When AuAg3In (space group Cm) is calculated with PBE, the density of states within about 0.4 eV of the Fermi level is 0.287 states/eV per atom. When Ga3PAs2 (space group P3m1) is calculated with PBEsol, the lattice constant a is 3.949 Å and the lattice constant c is 9.672 Å.